Computed values

formula  space group  functional  lattice parameter along the a axis [Å]  b lattice parameter [Å]  c [Å]
Fe$_3$PtNi$_8$ intermetallic  P2/m, No. 10  DFT (PBEsol)  5.019  3.526  7.924